Calculated properties

According to LC-ωPBE-D3(BJ)/SMD//B3LYP-D4, the wet-etch step in which aqueous HF2⁻ breaks the Ge-Si bond of the SiGe cluster model Ge(OH)3-SiH3 (associative pathway, 3 additional explicit waters, etchant concentration 1 mol/L) (remark: this method missed its lab check) has a Gibbs energy of the reactant complex relative to the separated reactants (25 °C) of 17.3 kJ/mol, a Gibbs energy of the first transition state relative to the separated reactants (Ge-F forms, 25 °C) of 48.7 kJ/mol, a Gibbs energy of the first intermediate relative to the separated reactants (adduct, 25 °C) of 28.4 kJ/mol, a Gibbs energy of the second transition state relative to the separated reactants (Ge-Si breaks, 25 °C) of 165.2 kJ/mol, a Gibbs energy of the second intermediate relative to the separated reactants (with the bond broken and a new group on the center, 25 °C) of 155.5 kJ/mol and a Gibbs energy of the third transition state relative to the separated reactants (2 H transfers, 25 °C) of 168.2 kJ/mol. At the ωB97X-D3(BJ) level, gaseous ZrCl3(NHtBu)⁺ (doublet, cation of: (tert-butylamido)trichlorozirconium) shows a Hirshfeld charge on the Zr atom of 0.73 e, a least positive Hirshfeld charge on one Cl atom of -0.09 e, a most positive Hirshfeld charge on one Cl atom of -0.08 e, a Hirshfeld charge on the tert-butylamido ligand of 0.54 e, a Hirshfeld spin population on the Zr atom of 0.04 and a lowest Hirshfeld spin population on one Cl atom of 0.00. According to transition-state theory on r²SCAN+rVV10, the reaction [C5H7O2]* + Hf(NMe2)4 → NMe2* + [C5H7O2]Hf(NMe2)3* (Hf(NMe2)4 = tetrakis(dimethylamido)hafnium) at a full inhibitor layer of acetylacetone (enol) (bound by Hacac + OH* → C5H7O2* + H2O; 3.3 per nm²) on amorphous HfO2 with 6.7 OH per nm² (1.19 nm² cell, gas at 10 Pa) (remark: not checked against measurements; a product has no bond to the surface, and might desorb; from a constrained structure, not a true saddle; one patch of a glass that a learned potential made; with estimated vibrations) has a log10 of the reverse rate constant in s⁻¹ (250 °C) of -2.4. According to RPBE//r²SCAN+rVV10, the etch step *Ru + *OH + HBr(g) → *Ru-Br + H2O(g) (HBr turning OH into H2O; once the site has reacted with 1 HBr) on Ru(0001), with a quarter layer of O in hcp hollows (2×2) (in-plane supercell area: 1.01 nm2) (remark: not checked against measurements; a barrierless path may exist; a higher saddle may lie on the way; a lower path may exist; the reference surface relaxed to a lower form; the saddle covers only a later part of the step; the saddle may be that of another motion) has an activation barrier (from the start of the path) of 0.02 eV and a transition-state energy (relative to the separated reactants) of -0.77 eV.